| Compound | Symmetry | System | Method | Remark | Result |
|---|---|---|---|---|---|
| reaction CO* → C* + O* on Ni/Si-terminated NiSi(010) (axes b < a < c) | - | - | RPBE//rev-vdW-DF2 | not checked against measurements | reaction energy with each species adsorbed separately -0.62 eV |
| gas-phase reaction SiH3F → SiH3 + F | - | - | ωB97M(2)//PBE0-D3(BJ) | - | BDE at 298 K 624.8 kJ mol⁻¹ |
| Mo(110)-(2×1)-O (0.5 ML, threefold hollow sites) after adsorption of 3.6 F atoms/nm² | - | removal of one surface atom as Mo(g), surface unit cell of 1.12 nm² | r²SCAN+rVV10 | not checked against measurements; an upper bound | removal energy at the easiest site found, with any ligands taken from the surface 7.72 eV |
| F₂(ads) on a-SiO₂, OH site density 4.1 /nm² | - | not dissociated, surface concentration 0.69E14 cm-2 | HSE06-D3//r²SCAN+rVV10 | the same calculation in r2SCAN+rVV10 missed its lab check; one small patch, and a learned potential made the glass; the surface is metastable, as it has a lower form; at best metastable, as a reacted form is lower in r2SCAN+rVV10 | adsorption energy, negative when adsorption is favourable 0.11 eV |
| CH₂CHCHCH/Ru(0001) | - | - | optB88-vdW//rev-vdW-DF2 | the same calculation in rev-vdW-DF2 missed its lab check | formation energy (reference species: CH₄(g), H₂(g)) 2.72 eV |
| H/Si(001)-(2×1) (fully covered apart from the reacting sites) | - | band of the symmetric Si-H stretch of SiH2 bonded to two Si (one mode per cell) at the reacting site after the step Si2H6(g) → Si2H5* + H* (at the two atoms of one dimer (bare Si and bare Si)), 2.4 nm² supercell | GGA-PBEsol | the product may have lower forms | vibrational frequency in the harmonic approximation 2108 cm-1 |
| Rh | Fm-3m | jump of one solute Ta atom into a neighboring Rh vacancy, 2.69 Å jump with fractional vector 0, 0.5, 0.5 | r2SCAN meta-GGA | not checked against measurements | energy barrier Eb 1.73 eV |
| gaseous MoCl2Br3 | - | name: tribromodichloromolybdenum | B2GP-PLYP-D3(BJ)//ωB97X-D3(BJ) | not checked against measurements | IE_v 8.55 eV; vertical EA 3.29 eV; adiabatic electron affinity 3.95 eV; vertical detachment energy (VDE) of the anion 3.96 eV |
| MoCl(a) → Mo(a) + Cl(a) dissociation step on the Si-terminated Mo₅Si₃(110) facet | - | - | RPBE//rev-vdW-DF2 | this method puts whole depositions too far uphill | reaction energy with each species adsorbed separately 0.80 eV |
| amorphous In-Ga-Zn oxide (In:Ga:Zn = 1:2:1) | - | Ga atom (bonded to 4 O; 2.75 Å from the defect) at interstitial H (charge -1; as a hydroxyl; nearest metals Ga at 2.4 Å, Zn at 2.5 Å, Zn at 2.5 Å, In at 2.6 Å and Ga at 2.8 Å) | LAK on r²SCAN geometries | such values missed their lab check; a learned potential made the glass; metals trap two of the electrons, and in HSE06 such forms are almost never as stable as charge +1 | ⁷¹Ga C_Q 26.9 MHz |
| 4H-SiC | P63mc | Sn on C's site, on the 2b site with 4 Si neighbours at a mean 1.88 Å | r2SCAN meta-GGA | the spin is unsure | unpaired-spin count for q = +1 1; unpaired-spin count for q = 0 0.0; Sn site-projected magnetic moment inside the PAW augmentation sphere, defect charge +1 0.25 μB |
| layered hexagonal (held flat) Al0.67Sc0.33N with B on 8.33% of the cation sites | - | stress-free, one quasi-random Al28Sc16B4N48 cell | r2SCAN meta-GGA | the same calculation in HSE06 missed its lab check | computed band-gap energy (counting any defect levels) 1.93 eV |